Calculated properties

[MVS] Ti₃RhCo₂ (P4/mmm): net magnetic moment μ = 0.39 μB/atom